We ran r2SCAN+rVV10 on ZrCl<sub>4</sub> (space group P2/c) and found that its minimum optical vibrational frequency is 47 cm-1 and its top of the phonon spectrum at Γ with the LO–TO correction applied is 432 cm-1. When La2O2(SO4) (space group C2/c) is calculated with r2SCAN+D4, the minimum optical vibrational frequency is 87 cm-1, the top of the phonon spectrum at Γ with the LO–TO correction applied is 1210 cm-1, the total width of the hyperbolic bands is 491 cm-1 and the ω<sub>min</sub> of the polar optical modes is 87 cm-1. When Na<sub>2</sub>PtBr<sub>6</sub> (space group P2<sub>1</sub>/c) is calculated with r2SCAN+rVV10, the minimum optical vibrational frequency is 28 cm-1, the top of the phonon spectrum at Γ with the LO–TO correction applied is 236 cm-1 and the frequency of Na vibrating in phase with its periodic images is 125 cm-1. When Cs<sub>2</sub>Pd<sub>3</sub>Te<sub>4</sub> (space group Fmmm) is calculated with r2SCAN+rVV10, the minimum optical vibrational frequency is 43 cm-1 and the top of the phonon spectrum at Γ with the LO–TO correction applied is 213 cm-1. When HgSbAsS<sub>4</sub> (space group P1) is calculated with r2SCAN+rVV10, the minimum optical vibrational frequency is 51 cm-1, the top of the phonon spectrum at Γ with the LO–TO correction applied is 382 cm-1 and the total width of the hyperbolic bands is 171 cm-1. We ran r2SCAN+rVV10 on ZnInGaO<sub>4</sub> (space group R3m) and found that its minimum optical vibrational frequency is 89 cm-1, its top of the phonon spectrum at Γ with the LO–TO correction applied is 671 cm-1 and its total width of the hyperbolic bands is 248 cm-1. When Tl<sub>4</sub>PbTe<sub>3</sub> (space group I4/mcm) is calculated with r2SCAN+rVV10, the minimum optical vibrational frequency is -21 cm-1 and the top of the phonon spectrum at Γ with the LO–TO correction applied is 107 cm-1. When G-phase Hf<sub>6</sub>Ni<sub>16</sub>Si<sub>7</sub> is calculated with r²SCAN, the minimum optical vibrational frequency is 89 cm-1, the ω<sub>max</sub>(Γ) without LO-TO splitting is 421 cm-1 and the rms vibrational wavenumber is 241 cm-1.